Simulation summary

compound & space group & system & theory & remark & result \\
\hline
NbP & I41md & free-standing 1.75 nm thick (112) film, 16 atomic layers, unlike faces with the top one Nb-terminated, 300 K, current along [11-1] & RPBE on rescaled r²SCAN geometries & not checked against measurements; functionals differ widely on its moments & ballistic conductance per width 2.40 G₀/nm; ballistic conductance per cross-sectional area 0.106 ×10¹⁵ S/m²; ratio to the bulk's ballistic conductance per area 2.86; ratio to the bulk's conductivity (at the same constant relaxation time) 1.56 \\
non-polar orthorhombic (Pbcn) HfO2 with Sc on 3.12% of the cation sites and V on 3.12% of the cation sites & - & stress-free, one quasi-random Hf30ScVO64 cell & PBEsol & not checked against measurements & shortest edge of the pseudocubic cell 4.892 Å; middle edge of the pseudocubic cell 5.182 Å; longest edge of the pseudocubic cell 5.706 Å \\
wurtzite GaN & P63mc & Al on Ga's site next to Be on Ga's site, net spin 1 μB at charge 0 and 0 μB at charge -1 & DD-r²SCAN & from an extrapolated curve; such values missed their lab check & relaxation energy (charge 0, from the geometry of charge -1) 1.11 eV; Huang Rhys factor (charge 0, from the geometry of charge -1) 27 \\
hydroxylated α-cristobalite SiO₂(101) (4.9 OH/nm², single silanols) & - & etch step (*CH2)(*O)2SiF + H(g) → (*CH2)(*O)SiF• + *OH (H• breaking the Si-O back bond, from the O side; CH2 in place of one of the site's O neighbours), A_cell = 1.63 nm² & HSE06-D3(BJ)//r²SCAN+rVV10 & not checked against measurements & reaction energy (from the separated reactants to the product) 1.19 eV \\
monolayer α-In₂Se₃-type Al₂S₂Se whose planes run S, Al, S, Al, Se from the bottom & - & polar form: 4-fold metal down, uniform switching, fixed cell, starting 4-fold down and 6-fold up, s = path length over all atoms & r²SCAN+rVV10 & not checked against measurements & energy relative to the start at s = 0.33 Å 12.4 meV per 5-atom cell; energy relative to the start at s = 0.66 Å 42.0 meV per 5-atom cell; energy relative to the start at s = 1 Å 80.8 meV per 5-atom cell; energy relative to the start at s = 1.34 Å 121.0 meV per 5-atom cell; energy relative to the start at s = 1.67 Å 156.3 meV per 5-atom cell; energy relative to the start at s = 2.02 Å 189.0 meV per 5-atom cell \\
sinoite (disilicon dinitride oxide) & - & aluminum incorporated on the silicon sublattice neighboring aluminum incorporated on the silicon sublattice, charge 0, spin 1, about C1 symmetry, nucleus: O with 2 Si at 1.61 to 1.64 Å, 4.54 Å from the atom with the most spin & r²SCAN on HSE06 geometries & in a test radical the isotropic part was over 25% off the all-electron value & isotropic ¹⁷O hyperfine coupling a -4.76 MHz; axial ¹⁷O hyperfine coupling b (A∥ = a + 2b) -2.44 MHz \\
polar orthorhombic (Pca21) Hf0.5Zr0.5O2 with Li on 6.25% of the cation sites and compensating vacancies on 4.69% of the O sites & - & stress-free, one quasi-random Hf15Zr15Li2O61 cell, single domain, axis 1 the long one and 3 along the polarization as counted from fluorite & HSE06 & not checked against measurements; the polar phase is strongly distorted & piezoelectric constant d31 4.9 pm/V; piezoelectric constant d32 -4.7 pm/V; piezoelectric constant d15 2.7 pm/V; piezoelectric constant d24 11.3 pm/V \\
amorphous In-Ga-Zn oxide (In:Ga:Zn = 3:2:1) & - & O atom (bonded to 3 In and 1 Zn; 2.90 Å from the defect) at interstitial H (charge +1; as a hydroxyl; nearest metals Ga at 2.5 Å, In at 2.6 Å, In at 2.7 Å, In at 2.8 Å and In at 2.8 Å) & HSE06 on r²SCAN geometries & such values missed their lab check; a learned potential made the glass & quadrupole coupling C_Q of ¹⁷O 1.18 MHz \\
the gas-phase silylation RhCl3 + SiH2Cl2 → Rh(SiHCl2)Cl2 + HCl & - & - & ωB97X-D3(BJ) & a ground state's spin is unsure & Rh-Cl distance (reacting bond in the first reactant) 2.16 Å; Rh-Cl Mayer bond order (reacting bond in the first reactant) 1.09; Hirshfeld charge on the Rh in the first reactant 0.47 e \\
O vacancy plus Cl close to the interface between amorphous Al₂O₃ and a MoS₂ monolayer & - & 1.5 Å into the a-Al₂O₃ from interface 1 & HSE06+D3(BJ) & one site in one model; shallow levels aren't counted & stable charge across the gap of monolayer MoS2 1 e \\
short-circuited metal-insulator-metal stack (metal: Rh(111), insulator: wurtzite Al₀.₈₆Sc₀.₁₄N(0001)) & - & monodomain layer 8 cation planes thick, lower-fraction cation ordered into zigzag chains, abrupt junctions, fcc Rh strained to be commensurate with the layer, plane index rising toward the interface P points to & r²SCAN+rVV10 & not checked against measurements & mean cation Bader charge in cation plane 1 2.31 e; mean cation Bader charge in cation plane 2 2.32 e; mean cation Bader charge in cation plane 3 2.32 e; mean cation Bader charge in cation plane 4 2.32 e; mean cation Bader charge in cation plane 5 2.32 e; mean cation Bader charge in cation plane 6 2.32 e \\
HfZrO₄ (hafnium zirconate) & Pc & lanthanum incorporated on the zirconium sublattice neighboring tantalum incorporated on the hafnium sublattice, polar orthorhombic phase, Hf and Zr in alternate (001) planes, charge -1, spin 1/2, about C1 symmetry, nucleus: La with 8 O at 2.25 to 2.93 Å, part of the defect, 3.74 Å from the atom with the most spin & HSE06 & hardly checked against measurements for such a metal; the isotropic part lacks core polarization & isotropic ¹³⁹La hyperfine coupling a -0.32 MHz; axial ¹³⁹La hyperfine coupling b (A∥ = a + 2b) 0.43 MHz \\
ZnO (wurtzite), Zr content 4.17% of cation sites, compensating cation vacancies 4.17% of cation sites & - & fully relaxed, one Zn₄₄Zr₂O₄₈ SQS, uniform switching through the layered hexagonal (P6_3/mmc) structure & PBEsol & the same calculation in r2SCAN+rVV10 missed its lab check; real films switch at far lower fields & intrinsic coercive field from the path's steepest slope (forward) 13.3 MV/cm; intrinsic coercive field from the path's steepest slope (backward) 13.3 MV/cm \\
zinc-blende ZnSe & F-43m & vacancy of Se, net spin 0 μB at charge +2 and 1 μB at charge +1 & HSE06 & one charge is never the lowest (negative U); one vibration describes it poorly; such barriers missed their lab check, and real ones can be far lower & classical capture barrier from the configuration-coordinate curves (hole capture at charge +1) 0.17 eV \\
GaAs (gallium monoarsenide) & - & antisite arsenic on the gallium sublattice neighboring silicon incorporated on the gallium sublattice, charge +1, Cs symmetry, local vibrational mode: the 3rd highest of 3 & RPBE at r²SCAN's lattice & the cell may be too small & harmonic wavenumber (64-site cell, one k-point) 369 cm-1 \\
GaN:In (16.7 cat%), layered hexagonal structure with the layers fixed flat & - & on a wurtzite-phase (0001) template at 0% epitaxial strain, single quasirandom Ga₄₀In₈N₄₈ supercell & PBEsol & not checked against measurements & lattice constant a 3.241 Å; lattice constant c 5.205 Å \\
low-density amorphous InGaZnO₄ (4.75 g/cm³) & - & Zn atom (neighbours O at 1.94, 1.99, 2.00 and 2.02 Å; nearest metal Zn at 2.83 Å; 3.67 Å from the defect) at an O vacancy (charge +1; the missing O was bonded to 2 In and 1 Zn; nearest metals In at 2.1 Å, Zn at 2.4 Å, Zn at 2.8 Å, Zn at 3.7 Å and Ga at 4.0 Å) & r2SCAN & a learned potential made the glass; this form is never the stable one in HSE06 & net s spin on the atom (in its PAW sphere) 0.003 electrons; net p spin on the atom (in its PAW sphere) 0.002 electrons; net d spin on the atom (in its PAW sphere) 0.002 electrons \\
gaseous Rh(EtCp)(cod) & - & name: (1,5-cyclooctadiene)(ethylcyclopentadienyl)rhodium & G0W0@ωB97X-D3(BJ)//ωB97X-D3(BJ) & not checked against measurements & binding energy of occupied level 7 (counted from the highest, with levels of like energy grouped) 9.7 eV; binding energy of occupied level 8 (counted from the highest, with levels of like energy grouped) 9.9 eV; binding energy of occupied level 9 (counted from the highest, with levels of like energy grouped) 11.1 eV; binding energy of occupied level 10 (counted from the highest, with levels of like energy grouped) 12.1 eV; binding energy of occupied level 11 (counted from the highest, with levels of like energy grouped) 12.5 eV; binding energy of occupied level 12 (counted from the highest, with levels of like energy grouped) 13.0 eV \\
Sn on B's site beside O on N's site in free-standing monolayer h-BN & - & - & rev-vdW-DF2 & depends on the cell's size; a lower bound, as the guest's own compounds aren't counted; not checked against measurements & formation energy when neutral (B-rich, with Sn from α-Sn and O from O2 gas) -0.54 eV; formation energy when neutral (N-rich, with Sn from α-Sn and O from O2 gas) -0.54 eV \\
aqueous reaction SiF₂NH(SiH₂NH)₃ (ring cluster model of silicon nitride) + HF₂⁻ with Si–N cleavage at SiF₂-NH & - & 3 additional explicit water molecules, 1 M etchant, associative mechanism & LC-ωPBE-D3(BJ)/SMD//B3LYP-D4 & this method missed its lab check; the change with temperature is unreliable; ωB97M-V's Si-N barriers are far below those from measured etch rates & log10 of the Eyring rate per bond in s⁻¹ (80 °C, 1 mol/L of etchant) 5.9 \\
amorphous In-Ga-Zn-O (In:Ga:Zn = 3:1:2) & - & O atom (neighbours Ga at 1.85 Å (which has 4 O), In at 2.13 Å (3 O), In at 2.14 Å (5 O); 3.47 Å from the defect) at an O vacancy holding one H (charge 0; as H on metal; the missing O was bonded to 2 In and 1 Ga; nearest metals Ga at 1.8 Å, In at 2.4 Å, In at 2.5 Å, Ga at 3.1 Å and Zn at 3.2 Å) & LAK on r²SCAN geometries & a learned potential made the glass; it may ionize in a larger cell; this form is never the stable one in HSE06 & net s spin on the atom (in its PAW sphere) 0.011 electrons; net p spin on the atom (in its PAW sphere) 0.052 electrons \\
amorphous Ga-Zn-O with Ga:Zn = 5:1 & - & O atom (neighbours Ga at 1.77 Å (which has 4 O), Ga at 1.79 Å (4 O); 2.09 Å from the defect) at an O vacancy (charge +2; the missing O was bonded to 3 Ga; nearest metals Ga at 1.6 Å, Ga at 2.2 Å, Ga at 2.6 Å, Ga at 3.3 Å and Ga at 3.4 Å), spectral broadening 1 eV, measured ZnO peak used as the energy calibration standard & r²SCAN with a full core hole & such values missed their lab check; a learned potential made the glass; includes a lasting rearrangement of the glass & onset of the O K-edge absorption (where the cross-section reaches 0.25 Mb) 531.54 eV; centroid of the O K-edge absorption (over 528 to 548 eV) 538.32 eV; peak energy of the O K-edge absorption (the only peak) 534.2 eV \\
hydroxylated α-Al2O3(0001), with 15.3 bridging OH per nm² & - & one impact of a neutral 25 eV Ar atom, incident along the normal, aimed at a point 0.1 Å from the highest Al atom, on a line that passes 1.63 Å from H 0.8 Å above the top and 1.67 Å from H 0.8 Å above the top, slab at 0 K, depths below the host's highest atom, negative above it & r²SCAN molecular dynamics & the total energy wasn't well conserved; one trajectory, not a mean & kinetic energy of the slab (at 181.5 fs) 7.07 eV \\
CaF₂ (calcium difluoride) & Fm3̄m & calcium vacancy, net spin moment: 1 μB for charge +1, 0 μB for charge 0 & DD-r²SCAN & such values missed their lab check & relaxation energy (charge +1, from the geometry of charge 0) 2.58 eV; relaxation energy (charge 0, from the geometry of charge +1) 4.01 eV \\
a single W adatom on Cu(111) with Cr in a quarter of its top layer & - & - & transition-state theory on PBEsol & not checked against measurements; functionals disagree on its spin; the added element's arrangement is assumed; the prefactor is assumed, and may be tenfold off & rate per path of exchange with a surface atom (25 °C) 3.9e-13 s⁻¹; rate per path of exchange with a surface atom (100 °C) 3.4e-08 s⁻¹; rate per path of exchange with a surface atom (250 °C) 0.015 s⁻¹; rate per path of exchange with a surface atom (400 °C) 20 s⁻¹ \\
the aqueous cleavage of the W-O bond of WO2(OH)-OWO2OH (a cluster model of WO3) by acid hydrolysis with H3O⁺ & - & 6 further explicit waters, etchant at 1 mol/L, hydrolysis & ωB97M-V/C-PCM//B3LYP-D4 & this method missed its lab check; the metal has fewer neighbors than in many solids, so may react far more easily than its film; the metal may hold too few waters; ωB97M-V's barriers on metals are below measured ones; forms with a further bridge, which can be much lower, were left out & Gibbs energy barrier at 25 °C (largest rise from the reactants or any minimum reached first) 64.2 kJ/mol; log10 of the Eyring rate per bond in s⁻¹ (25 °C, 1 mol/L of etchant) 1.5 \\
adsorbate-free cubic-phase TaN(100) with structural distortion & - & Se atom (in HSe; bonded to H, and to 2 Ta of the surface) of reacted H2Se (split into HSe (on Ta) and H (on N)), adsorbed at an areal density of 0.65/nm² & r²SCAN+rVV10 & the thin slab distorts; the surface is metastable, as it has a lower form; other products may be lower & bond length Se-H 1.47 Å; shortest bond length Se-Ta (to the surface) 2.73 Å; longest bond length Se-Ta (to the surface) 2.96 Å; height above the adsorbate-free surface's top heavy atom 1.8 Å \\
bixbyite In2O3 & Ia-3 & Te on O's site, charge +1, spin 1/2, about C1 symmetry, nucleus: O with 4 In at 2.14 to 2.28 Å, 3.36 Å from the atom with the most spin & r²SCAN on HSE06 geometries & this charge is never the stable one & quadrupole coupling eQVzz/h of ¹⁷O -2.01 MHz; net spin on the atom (in its Voronoi cell) 0.061 electrons \\
Ti(C₆H₆)₂–TiSi₂(131) adsorption system (Strukturbericht C54 substrate, Si/Ti termination, Miller indices in the a < b < c setting) & - & - & rev-vdW-DF2 & - & zero-point energy change on adsorption 0.02 eV; net Bader charge on the adsorbate 0.01 e; work function change on adsorption (one adsorbate per 1.84 nm²) -0.91 eV; highest harmonic wavenumber of the adsorbate 3128 cm-1 \\
the reaction HCHO* → CH2* + O* on Ir(111) precovered with 2.5 Me-amd per nm² & - & 1.61 nm² cell, Me-amd: N,N'-dimethylacetamidinate & r²SCAN+rVV10//rev-vdW-DF2 & the same calculation in rev-vdW-DF2 missed its lab check on clean surfaces' barriers; the clean surface's value is doubtful; the clean surface's cell may differ in width & energy of the transition state less that on the clean surface, both relative to the gas 0.11 eV \\
W (wolfram) & Im3̄m & ordered alloy with Mn on 1 of 16 W sites, charge-neutral W₁₅Mn cell with Pm-3m symmetry, uniaxial tensile loading along [100], all other stress components relaxed to zero & r2SCAN & - & transverse strain (along [010], at 1% tensile strain) -0.3 %; transverse strain (along [010], at 2.5% tensile strain) -0.7 %; transverse strain (along [010], at 5% tensile strain) -1.4 %; transverse strain (along [010], at 7.5% tensile strain) -2.1 %; transverse strain (along [010], at 10% tensile strain) -2.8 %; transverse strain (along [010], at 12.5% tensile strain) -3.6 % \\
GaP (gallium monophosphide) & - & tantalum incorporated on the gallium sublattice, net spin moment: 1 μB for charge +1, 2 μB for charge 0 & HSE06 & such values missed their lab check & relaxation energy (charge +1, from the geometry of charge 0) 0.11 eV; Huang Rhys factor (charge +1, from the geometry of charge 0) 4.1; effective phonon energy (charge +1, along the +1/0 configuration coordinate) 24 meV; relaxation energy (charge 0, from the geometry of charge +1) 0.11 eV; Huang Rhys factor (charge 0, from the geometry of charge +1) 4.0; effective phonon energy (charge 0, along the +1/0 configuration coordinate) 25 meV \\